Calculated properties

HfSb2 (space group P4/nmm) | DFT (r2SCAN) | formation enthalpy: -0.40 eV atom⁻¹
GaAuCu2Se2S2 (space group P-42m, #111), m/n superlattice, m = 2, n = 2 | MACE-MPA-0 (machine-learned potential) | formation enthalpy: -0.27 eV atom⁻¹
Ta2WMn (space group P4/mmm) | optB88-vdW (remark: doubtful: it includes the strain energy of another functional's geometry) | formation enthalpy: -0.15 eV atom⁻¹
AgAuAl2S4 (space group P3m1), 1 + 1 superlattice | hybrid DFT (HSE06) | formation enthalpy: -0.75 eV atom⁻¹
D0a Ni3Ta | DFT (r2SCAN) | formation enthalpy: -0.33 eV atom⁻¹
gamma-MoC (space group P-6m2) | WC (remark: doubtful: it includes the strain energy of another functional's geometry) | formation enthalpy: -0.23 eV atom⁻¹ [experiment: formation enthalpy = -0.0435 eV/atom (simple hexagonal, 298 K)]
Cu3Ti (space group Pmmn) | TM (remark: doubtful: it includes the strain energy of another functional's geometry) | formation enthalpy: -0.08 eV atom⁻¹
L10 PtCo | DFT (PBEsol) | formation enthalpy: -0.08 eV atom⁻¹
Mo2FeCoIr4 (space group Pmmm), 2 + 2 superlattice | rVV10 (remark: doubtful: it includes the strain energy of another functional's geometry) | formation enthalpy: -0.14 eV atom⁻¹
Cu3BaSi (space group P4/nmm, #129) | SevenNet-0 (machine-learned potential) | formation enthalpy: -0.20 eV atom⁻¹
RuKCsI6 (space group F-43m, #216), m/n superlattice, m = 1, n = 1 | SevenNet-l3i5 (machine-learned potential) | formation enthalpy: -0.85 eV atom⁻¹
Zr2Hf2C (space group P4/mmm, #123), m/n superlattice, m = 1, n = 1 | SCAN (remark: doubtful: it includes the strain energy of another functional's geometry) | formation enthalpy: -0.32 eV atom⁻¹
RuVTa2 (space group P4/mmm, #123) | DFT (PBEsol) | formation enthalpy: -0.30 eV atom⁻¹
GaAu3Se4 (space group I-42m, #121) | hybrid DFT (HSE06) (remark: doubtful: it includes the strain energy of another functional's geometry) | formation enthalpy: -0.11 eV atom⁻¹
RbGaS2 (space group Ama2) | PET-OMat-S (machine-learned potential) | formation enthalpy: -1.02 eV atom⁻¹
GaAlCu2Te4 (space group I-4, #82), m/n superlattice, m = 1, n = 1 | PET-MAD-S 1.6 (machine-learned potential) | formation enthalpy: -0.40 eV atom⁻¹